## Zr₂NiBiP (P6₃/mmc)
MACE-MPA-0 (machine-learned potential) results
lowest Γ-point phonon frequency excluding acoustic modes (imaginary reported as negative): 47.69 1/cm

## ThCr2Si2-type NpCo₂Si₂
HSE12 results
remark: not the ground state
calculated band gap: 0.00 eV

## PdAuAl₂ (Fm3̄m)
r2SCAN+rVV10 results
electronic density of states near the Fermi level (within about 0.4 eV): 0.201 states/eV per atom

## Y3IrCuNiAl3 (P-62m)
SevenNet-0 (machine-learned potential) results
VRH shear modulus G: 21.22 GPa
VRH-averaged elastic modulus E: 59.06 GPa
ω_max(Γ) of the simulation cell: 299.2 1/cm
total-energy difference E − E(ordered P6̄): -1.033 meV atom⁻¹
Voigt-Reuss-Hill Poisson ratio ν_VRH: 0.392
polycrystalline longitudinal sound velocity: 4.315 km/s

## K2NaUCl6 (Fm-3m)
SOGGA results
remark: doubtful: it includes the strain energy of another functional's geometry
formation energy from the elements: -1.68 eV/atom

## PbHg3Te4 (Amm2), Amm2 order
PET-MAD-S 1.6 (machine-learned potential) results
average volume per atom: 38.2 A^3/atom

## alpha-GaAgO₂ (R3̄m)
PBEsol results
elastic constant C33: 438.4 GPa
elastic constant C44: 16.72 GPa
Voigt-Reuss-Hill Poisson ratio ν_VRH: 0.356

## Mg₂NiGaO₆ (R3), +0.5% isotropic strain within the (0001) plane
PBEsol+DMFT results
long-time d-shell moment in the paramagnet (maximum over sites): 0.072 μ_B
maximum instantaneous local moment of a d shell: 1.208 μ_B
quasi-particle mass in units of the bare band mass: 1.048

## Mg₃Se₂Te (P3m1)
SevenNet-0 (machine-learned potential) results
average volume per atom: 29.2 A^3/atom

## NpAsS (P4/nmm), (001) biaxial strain, ε∥ = +1.5%, ε⊥ = 0
HISS results
maximum spin magnetic moment on a single atom: 3.571 μ_B

## MnCoAl₂ (P4/mmm)
rVV10 results
electronic density of states near the Fermi level (within about 0.2 eV): 0.706 states/eV per atom
Fermi velocity averaged over the Fermi surface: 2.886 10⁵ m/s
near-EF spin polarization: -65.27 %
maximum spin magnetic moment on a single atom: 1.625 μ_B
MAE (positive for easy axis): -0.063 meV atom⁻¹
magnetocrystalline anisotropy energy density (positive for an easy axis): -0.824 MJ/m³

## LiMgBN₂ (I4̄m2)
r²SCAN results
average volume per atom: 12.6 A^3/atom

## InGaAlAs₃ (P3m1)
SCAN results
orientationally averaged effective hole mass (harmonic average): 0.109 m_0

## BaMgAgGa (R3m), external pressure of 3 GPa
r²SCAN results
ΔV/V: -6.996 %

## SrPbZnSb2 (Cmc21)
PET-MAD-S 1.6 (machine-learned potential) results
K0: 35 GPa

## SrHfSn₂O₆ (F4̄3m)
TASK results
remark: doubtful
orientationally averaged effective hole mass (harmonic average): 1.057 m_0

## NaCaLuH₆ (P6̄), +1.6% isotropic strain within the (112̄0) plane
BEEF-vdW results
average volume per atom: 11.4 A^3/atom

## TaFeP (Pnma)
r²SCAN results
average volume per atom: 12.5 A^3/atom

## Rh5GaAs (P4/mmm)
AM05+SOC results
electronic density of states near the Fermi level (within about 0.2 eV): 0.856 states/eV per atom

## HfTaCoSi₂ (I4̄m2)
MS0 results
calculated band gap: 0.00 eV

## SrAu₂GeO₄ (I222)
revPBE0 results
calculated band gap: 2.13 eV

## CoCu₂Al₄ (C2/m), +3% isotropic strain within the (001) plane
EAM (force field) results
remark: doubtful: it relaxed to a cell whose proportions differ from the given one's by over 8%
strain energy: 9.386 meV atom⁻¹
average in-plane normal stress (+ tensile, − compressive): 3.298 GPa

## SbSO (I4/mmm)
r²SCAN results
ρ_calc: 5.415 g/cm^3
average nearest-neighbor distance: 2.196 angstrom
unit-cell edge length a: 3.817 angstrom
unit-cell edge length c: 14.30 angstrom
mean distance d_avg of the 4 nearest atoms from the Sb site: 2.271 angstrom

## HgZnO₂ (R3̄m), -0.8% isotropic strain within the (101̄0) plane
M11-L results
remark: doubtful: a label or description may not fit the structure that was computed
calculated band gap: 1.25 eV

## BaRh₃Pb₂ (P6/mmm)
r2SCAN+SOC results
average volume per atom: 22.2 A^3/atom

## V₇Cu (I4/mmm)
PBEsol results
K0: 195 GPa

## Zr₂Ta₄Mo₂Si₃Ge (C2)
N12 results
average volume per atom: 16.4 A^3/atom

## Pb₅Ge₂Sn₃ (Imm2), (010) biaxial strain, ε∥ = +2%, ε⊥ = 0
r²SCAN results
electronic density of states near the Fermi level (within about 0.2 eV): 0.215 states/eV per atom
strain energy: 6.860 meV atom⁻¹
average in-plane normal stress (+ tensile, − compressive): 1.579 GPa

## Co₂Ag₃Al₃ (P4/mmm), external pressure of 5 GPa
r2SCAN+rVV10 results
net magnetic moment μ: 0.24 Bohr magnetons per atom

## NbVRh₆ (P6̄m2)
PBEsol results
formation energy from the elements: -0.46 eV/atom

## K₂BaCd₂Se₄ (C2/m)
B3LYP results
calculated minimum direct energy gap: 2.547 eV

## LiGaS2 (I-42d)
PBEsol results
electron band mass: 0.33 m_0